| Crystal | Space group | System | Theory | Remark | Result |
|---|---|---|---|---|---|
| thermal ALD of Rh on Rh(111) from RhF6, then NH3, then H2 | - | doses: 10 Pa for 2 s then 100 Pa for 10 s then 100 Pa for 10 s, with 5 s purges | a mean-field microkinetic model on RPBE//rev-vdW-DF2 (worse than guessing on published processes) | this model missed its lab check; saturation is unsure, as dense layers rebuild the surface; no growth of Rh; that may be false, as this functional puts deposition too far uphill | net Rh gain per ALD cycle at a substrate temperature of 100 °C 0.00 atoms/nm²; net Rh gain per ALD cycle at a substrate temperature of 200 °C 0.016 atoms/nm²; net Rh gain per ALD cycle at a substrate temperature of 300 °C 0.0079 atoms/nm² |
| dried amorphous SiO2, with strained, exposed Si and 1.4 free OH per nm² | - | surface Si atom (bonded to 3 O, and to O of the adsorbate; 1.5 Å below the adsorbate-free surface's top heavy atom) beside reacted BuPO3H2 (split into C4H10O3P (on Si) and H (on O)), coverage 0.69 per nm² | HSE06 ΔSCF on r²SCAN+rVV10 geometries | its lab check passed, but had no case like this; one small patch, and a learned potential made the glass; the surface is metastable, as it has a lower form; other products may be lower | Si 2p3/2 core-level binding energy (CLBE, from the surface's pre-adsorption vacuum level, aligned to one measured peak) 109.21 eV; binding energy offset of the silicon 2p3/2 photoemission peak from the substrate's own peak 0.36 eV |
| clean (110) surface of RuAl | - | surface Ru atom (bonded to 6 Al and 4 Ru, and to Cl and In of the adsorbate; 0.1 Å above the adsorbate-free surface's top heavy atom) beside reacted InCl3 (split into ClIn (on Ru) and 2 × Cl (on Al and Ru)), at a coverage of 1.00/nm² | r²SCAN on r²SCAN+rVV10 geometries | other products may be lower | atoms-in-molecules (AIM) charge on Ru in the ground state -1.54 e; Bader atomic charge q(Ru) in the core-hole final state, hole charge counted -1.41 e |
| hydroxylated monoclinic ZrO2(-111), with 4.5 bridging OH per nm² | - | reaction C4H9O2* + H2O → C4H10O2 + OH* at a full inhibitor layer of butanal (bound by butanal + H* → C4H9O*; 3.0 per nm²), 1.33 nm² cell, gas at 10 Pa | transition-state theory on ωB97M-V//r²SCAN+rVV10 | r2SCAN+rVV10 missed its lab check on layers' densities and losses; a higher saddle may lie on the way | log10 of the site-normalised net rate (s⁻¹) at 150 °C, parallel reactions not considered -13.7; log10 of the site-normalised net rate (s⁻¹) at 250 °C, parallel reactions not considered -7.9; log10 of the site-normalised net rate (s⁻¹) at 350 °C, parallel reactions not considered -5.4; log10 of the site-normalised net rate (s⁻¹) at 450 °C, parallel reactions not considered -3.7 |
| amorphous InGaZnO₄ | - | Zn atom (with a share of the trapped electrons; neighbours O at 1.94, 1.96 and 2.09 Å; nearest metal In at 2.66 Å; 1.96 Å from the defect) at an O vacancy (charge 0; the missing O was bonded to 1 In, 2 Ga and 1 Zn; nearest metals In at 1.6 Å, Zn at 2.0 Å, Ga at 2.3 Å, Ga at 2.5 Å and Ga at 2.8 Å) | r²SCAN ΔSCF | not checked against measurements; a learned potential made the glass | Zn 2p BE shift vs. mean Zn BE of the defect-free film -0.23 eV |
| bcc Mo Σ33 (33.6°) asymmetric grain boundary (2̄ 1̄3 5)/(3̄ 3̄ 2) with an O interstitial | - | number 2 of 90 candidate sites, most stable first, ranked by a machine-learned force field, solute areal density 0.72 nm⁻² | PBEsol + Landauer transport | the same calculation in r2SCAN missed its lab check on pure metals' clean boundaries | excess specific resistance relative to the clean boundary 0.043 fΩ m²; specific resistance 0.856 fΩ m²; mean reflection coefficient for electrons arriving from the (2̄ 1̄3 5) grain 52.2 %; mean reflection coefficient for electrons arriving from the (3̄ 3̄ 2) grain 51.4 %; ballistic Landauer conductance per unit area 0.6051 ×10¹⁵ S/m² |
| β-Si₃N₄(0001) surface with 6.0 NH₂ groups and 6.0 NH groups per nm² | - | etch step (*N)HfF3 + H2O(g) → *NH + HfF3(OH)(g) (H2O breaking the last Hf-N back bond; once the site has reacted with 2 HF; Hf in place of the reacting Si atom; the site also has a dative bond to *NH2), simulation cell of 1.50 nm² | HSE06-D3(BJ)//r²SCAN+rVV10 with a ωB97M-V cluster correction | r2SCAN+rVV10 missed its lab check on barriers | energy barrier from the adsorbed reactants to the transition state 0.73 eV; barrier height relative to the separated reactants 0.27 eV; reverse activation energy relative to the adsorbed products 1.09 eV; overall energy barrier (largest increase from any state to a subsequent one, including desorption) 1.99 eV |
| ZrCl₄ on am-HfO₂ with a surface OH concentration of 6.7×10¹⁴ cm⁻² | - | adsorbed as the whole molecule, 0.84 per square nanometre | rev-vdW-DF2//r²SCAN+rVV10 | not checked against measurements; one small patch, and a learned potential made the glass; a bond of the surface opens | adsorption energy E_ads (negative = exothermic) -2.25 eV |
| ionizing collision of an electron with a free CH₂FCF₃ molecule producing CF₃CHF + H⁺ + 2e | - | parent molecule: 1,1,1,2-tetrafluoroethane | PBE0-D3(BJ)//ωB97X-D3(BJ) | - | 0 K thermochemical threshold energy 17.77 eV |
| wurtzite AlN | P63mc | K on Al's site, in its lowest form at each charge | HSE06 | not checked against measurements | V_rel (q = -2, EF = VBM) 17.3 Å^3; relaxation volume ΔV_rel of the -2 charge state, Fermi energy at the conduction band edge 3.3 Å^3; rate of change of the formation energy with equibiaxial tensile strain in (001), charge -2, Fermi level at the top of the valence band -579 meV/%; ∂E_form/∂ε for [100] uniaxial loading with free lateral relaxation, tensile strain positive, charge -2, Fermi energy at the VBM -205 meV/% |
| Ge in place of one Al atom 1.1 Å below the Al-terminated Al3Ti(110) surface | - | - | RPBE on rescaled rev-vdW-DF2 geometries | the same calculation in rev-vdW-DF2 missed its lab check on pure metals | E_sub (Ge replacing Al, solid Ge and Al as references) -0.18 eV; E_segr from a like site at 4.0 Å depth to this site (negative if exothermic) -0.04 eV |
| amorphous phase of In-Ga-Zn-O with 1:1:4 cation stoichiometry | - | Zn atom (bonded to 4 O; 3.23 Å from the defect) at an O vacancy (charge +2; the missing O was bonded to 1 In, 1 Ga and 2 Zn; nearest metals Ga at 2.0 Å, Zn at 2.1 Å, Zn at 2.6 Å, In at 2.7 Å and Zn at 3.2 Å) | LAK on r²SCAN geometries | such values missed their lab check; a learned potential made the glass; includes a lasting rearrangement of the glass | ⁶⁷Zn NQCC (C_Q) -18.0 MHz |